β-Si3N4(0001) with 6.0 NH2 and 6.0 NH per nm², N atom (in Cl2H2HfN; bonded to 2 H and Hf; accepting an H bond from N) of the adsorbed product of the step N-HfCl3* + NH3 → N-HfCl2(NH2)* + HCl (earlier: HfCl4 binds at N-H and loses Cl as HCl), coverage 0.67 per nm² | r2SCAN ΔSCF on r2SCAN+rVV10 geometries (remark: not checked against measurements; the product may have lower forms) | core-level N 1s binding-energy shift (relative to N bonded to 3 H in gaseous NH3): -4.36 eV | initial-state part of the N 1s shift (relative to N bonded to 3 H in gaseous NH3): -1.61 eV | final-state (screening) part of the N 1s shift (relative to N bonded to 3 H in gaseous NH3): -2.75 eV
dehydrated a-SiO2 (strained, exposed Si sites, 1.4 free OH nm⁻²), N atom (in C3H8N; bonded to 2 C, and to Si of the surface) of reacted Zr(NEtMe)4 (split into C9H24N3Zr (on O and Si) and C3H8N (on Si)), θ = 0.69 nm⁻² | r2SCAN ΔSCF on r2SCAN+rVV10 geometries (remark: not checked against measurements; one small patch, and a learned potential made the glass; the surface is metastable, as it has a lower form; other products may be lower) | core-level N 1s binding-energy shift (relative to N bonded to 2 C and Zr in gaseous Zr(NEtMe)4): 0.62 eV | initial-state part of the N 1s shift (relative to N bonded to 2 C and Zr in gaseous Zr(NEtMe)4): 0.71 eV | final-state (screening) part of the N 1s shift (relative to N bonded to 2 C and Zr in gaseous Zr(NEtMe)4): -0.09 eV